First-principles data

## Cd2Zn2S3Se (Cmm2)
DFT-HSE06 results
atomic volume: 23.4 Å³ per atom